r2SCAN on HSE06 geometries gives a vacancy of Al in θ-Al2O3 [C2/m] (charge -1, spin 1, on the Al site with 4 O at a mean 1.77 Å, about C2h symmetry, nucleus: Al with 6 O at 1.85 to 2.02 Å, 1.89 Å from the atom with the most spin, mean of 4 alike) a quadrupole coupling eQVzz/h of ²⁷Al of 3.19 MHz and a net spin on the atom (in its Voronoi cell) of -0.006 electrons.
r2SCAN on HSE06 geometries predicts that interstitial H in wurtzite AlN [P63mc] (charge 0, spin 1/2, about C3v symmetry, nucleus: Al with 4 N at 1.88 to 1.90 Å, 3.69 Å from the atom with the most spin, mean of 3 alike) (remark: this charge is never the stable one) has a quadrupole coupling eQVzz/h of ²⁷Al of 1.83 MHz and a net spin on the atom (in its Voronoi cell) of 0.004 electrons.